Computed values

When tetragonal Zn2SSe in P-4m2 (+3% biaxial strain parallel to (001)) is calculated with LAK, the strain-induced change in total energy is 8.674 meV per atom and the mean biaxial stress (tension positive) is 2.176 GPa. We ran PBE+D3(BJ) on bulk Janus 3R-MoSSe and found that its density ρ is 6.259 g/cc, its mean NN distance is 2.444 Å, its a-axis lattice constant is 3.216 Å, its lattice constant c is 18.39 Å and its mean Mo-site bond distance (CN = 6) is 2.464 Å. In the lab, PbTe (Fm-3m) shows a band gap of 0.31 eV (cubic, 298 K). When rock-salt PbTe in Fm-3m is calculated with DFT-PBE, the computed energy gap is 0.68 eV. In the lab, unstrained NbC (face-centred cubic, Fm-3m) shows a density of 7.8 g/cm³. We ran DFT-PBEsol on rock-salt NbC in Fm-3m (+0.8% biaxial strain parallel to (001)) and found that its density ρ is 7.814 g/cc, its mean NN distance is 2.218 Å, its shortest center-to-vertex distance in the Nb coordination polyhedron is 2.218 Å, its distance from Nb to its farthest first-shell neighbor is 2.242 Å and its perpendicular strain ε⊥ along the (001) normal is -0.273 %. We ran DFT-PBE on GaAlAsSb in P3m1 (+1.2% uniaxial strain along [1-100]) and found that its mean atomic volume is 27.2 Å3/atom. When Ca2Al3As3 in P4mm is calculated with SevenNet-0 (machine-learned potential), the stiffness matrix element C44 is 3.56 GPa. When CdMnS2 in Cm (+0.8% uniaxial strain along [100]) is calculated with DFT-PBEsol, the magnetization M is 1.25 μB/atom. We ran DFT-PBEsol on CoAgCu2 in Pmm2 (+1.6% uniaxial strain along [001]) and found that its magnetization M is 0.40 μB/atom. When CdCl2-type MgCl2 (pressure: 2 GPa) is calculated with MACE-MPA-0+D3(BJ) (machine-learned potential), the lowest optical phonon frequency at Γ (imaginary shown as negative) is 163.3 cm-1. When an ultrathin sheet of SnSb2S2Te2 is calculated with rSCAN, the computed minimum direct band gap is 0.516 eV. When rhombohedral SnGeSe2 in R-3m is calculated with DFT-PBE, the mean atomic volume is 25.1 Å3/atom. We ran DFT-r2SCAN on tetragonal Pb3Sn2S7 in I4/mmm (remark: doubtful: it includes the strain energy of another functional's geometry) and found that its enthalpy of formation is -0.33 eV per atom. We ran DFT-r2SCAN on Hg6Sb3As in R-3m and found that its enthalpy of formation is 0.26 eV per atom. We ran GW (G0W0 from PBE) on monoclinic SnGe3Se4 in Pm and found that its computed energy gap is 0.84 eV. When Sr2TiNbO6 in P4/mmm is calculated with DFT-PBEsol, the mean atomic volume is 12.4 Å3/atom. We ran DFT-PBE on monoclinic FeCoNi in P2/m (+0.8% uniaxial strain parallel to [001]) and found that its mean atomic volume is 11.2 Å3/atom. We ran DFT-PBEsol on an ultrathin sheet of Sb2AsPSe8 and found that its computed minimum direct band gap is 0.396 eV. We ran WC on monoclinic CdHfO3 in C2/m and found that its computed minimum direct band gap is 2.855 eV. When Sn2SeTe in P4/mmm (at 1.5 GPa) is calculated with DFT-PBEsol, the shear modulus (VRH average) is 29.26 GPa, the Young's modulus (Voigt–Reuss–Hill average) is 74.96 GPa, the stiffness matrix element C11 is 96.32 GPa, the stiffness matrix element C12 is 66.81 GPa, the stiffness matrix element C13 is 8.29 GPa and the stiffness matrix element C33 is 153.7 GPa. When cubic HgInAl in F-43m is calculated with DFT-PBE, the lowest optical phonon frequency at Γ (imaginary shown as negative) is 108.9 cm-1. When Al3As2Sb in I-4m2 is calculated with DFT-r2SCAN, the total (electronic + ionic) dielectric constant is 10.8. In the lab, YScO3 (phase not stated) shows a band gap of 5.8 eV (film, co-sputtered on Ge). When trigonal YScO3 in P3m1 is calculated with PBE0, the computed energy gap is 6.13 eV. When β-Hg in I4/mmm is calculated with revPBE, the average DOS within approximately ±0.2 eV of the Fermi level is 0.246 states/eV per atom, the mean Fermi velocity ⟨vF⟩ is 12.14 10⁵ m/s, the stiffness matrix element C11 is 44.20 GPa, the stiffness matrix element C12 is 24.74 GPa, the stiffness matrix element C13 is 17.61 GPa and the stiffness matrix element C33 is -5.21 GPa. We ran PBE+D2 on monoclinic YGa3Al2N6 in Cm and found that its electron effective mass m* is 0.21 m₀.